{"compound": "Ta₂HfSb(2 1 2) slab", "space_group": "No. 131", "method": "r2SCAN+rVV10", "vacuum work function [eV]": 3.84}